At the LDA level, Ge2BiGaTe5 (R3m) (remark: doubtful: it includes the strain energy of another functional's geometry) shows an energy of formation of -0.11 eV per atom.
According to SevenNet-l3i5 (machine-learned potential), the (010) surface plane of NbGaO4 (P2/c) (16.7 Å thin film) has a surface energy of 0.96 J/m².
At the HSE06 level, the (11-20) surface plane of Zn2HgBeS4 (R3m) (5.6 Å thin film) shows a surface energy of 0.33 J/m².
At the PBEsol level, InHfSc2 (P4/mmm) shows a bulk modulus of 80 GPa.
At the WC level, neutral Zn on the Ag site (14-fold site) in Zn4Ag3Rh (P4/mmm) (vs. pure elements, 32 atoms/cell) (remark: doubtful: it includes the strain energy of another functional's geometry) shows a defect formation energy of 0.09 eV.
At the revTPSS level, neutral interstitial Hf in Sn2ZrHfS8 (C2/m) (vs. pure elements, 24 atoms/cell) (remark: doubtful: it includes the strain energy of another functional's geometry) shows a defect formation energy of -3.72 eV.
According to r2SCAN, the (010) surface plane of Al2GaP2Sb (Cm) (8.0 Å thin film) has a surface energy of 0.76 J/m².
According to r2SCAN, HgCu2GeSe3Te (Amm2) has an energy of formation of -0.25 eV per atom.
At the SevenNet-l3i5 (machine-learned potential) level, the (001) surface plane of GaYF6 (Fm-3m) (12.2 Å thin film) shows a surface energy of 0.67 J/m².
According to r²SCAN+rVV10, Zn3MgTe4 (P3m1) (remark: doubtful: it includes the strain energy of another functional's geometry) has an energy of formation of -0.63 eV per atom.
According to HSE06, In substituting for Cd in ilmenite CdSnO3 (R-3) (1 in 8) (remark: doubtful: it includes the strain energy of another functional's geometry) has a substitution energy of 0.07 eV.
According to PBEsol, the (110) surface plane of Co4Fe5 (I4/mmm) (17.8 Å thin film) has a mean distance to the nearest neighbour of 2.403 Å, a distance between the film's outermost nuclei of 15.85 Å and a shortest distance between two atoms of 2.340 Å.
At the HISS level, Li2TlCl3 (P-4m2) shows a volume of 23.1 Å³ per atom.
According to r2SCAN, GaZrSe (P4/nmm) has an energy of formation of -1.09 eV per atom.
According to rVV10, a Te atom occupying a Ta lattice site (site 2 of 2) in 6R-TaS2 (substitution level 1/8) has a density of states within about 0.4 eV of the Fermi level of 0.453 states/eV per atom.
According to HSEsol, CuAg9 (P4/mmm) has a computed band gap of 0.00 eV.